Crystal & Case & Method & Remark & Average inclination of the tails to the substrate normal [deg] \\
\hline
clean TiN(100) surface & ordered monolayer of the thiol C4H10S (R-SH → RS* + ½ H2, R = butyl), 3.2 molecules per nm², 2 per cell & rev-vdW-DF2 & this kind of calculation missed its lab check; such tilts were far too large & 58.5 \\